Computed values

compound	case	theory	remark	energy above the wurtzite phase [meV per formula unit]
zinc blende ZnO doped with Al on 12.5% of cation sites, charge-compensated by cation vacancies on 6.25% of cation sites	fully relaxed Zn₃₉Al₆O₄₈ supercell, one special quasi-random structure	DFT (LDA)	not checked against measurements	19.7
(Ga, Gd) co-doped layered hexagonal AlN with 16.7% Ga and 16.7% Gd on the cation sites, layers held flat	fully relaxed Al₃₂Ga₈Gd₈N₄₈ supercell, one special quasi-random structure	DFT-r2SCAN	not checked against measurements	298.8
(Mg, Mo) co-doped layered hexagonal GaN with 25% Mg and 8.33% Mo on the cation sites, layers held flat	fully relaxed Ga₃₂Mg₁₂Mo₄N₄₈ supercell, one special quasi-random structure	r2SCAN+rVV10	not checked against measurements; an electronic state is unsure; a structure has almost no gap, so the k-mesh may be too coarse	255.0
(Mg, Sn) co-doped layered hexagonal GaN with 25% Mg and 25% Sn on the cation sites, layers held flat	fully relaxed Ga₂₄Mg₁₂Sn₁₂N₄₈ supercell, one special quasi-random structure	r2SCAN+rVV10	not checked against measurements	281.0
sphalerite-structure AlN:(Be,Ge) with 16.7 at.% Be and 16.7 at.% Ge relative to all cations	fully relaxed Al₃₂Be₈Ge₈N₄₈ supercell, one special quasi-random structure	r2SCAN+rVV10	not checked against measurements	8.4
zinc blende Al0.67Sc0.33N with Zn on 2.08% of the cation sites and Hf on 2.08% of the cation sites	stress-free, one quasi-random Al30Sc16HfZnN48 cell	r2SCAN+rVV10	not checked against measurements	113.9
layered hexagonal (held flat) Al0.67Sc0.33N with Ti on 8.33% of the cation sites and C on 8.33% of the anion sites	stress-free, one quasi-random Al28Sc16Ti4C4N44 cell	DFT-r2SCAN	not checked against measurements	69.9
zinc blende GaN with Mg on 37.5% of the cation sites and W on 12.5% of the cation sites	stress-free, one quasi-random Ga24Mg18W6N48 cell	r2SCAN+rVV10	not checked against measurements	-29.6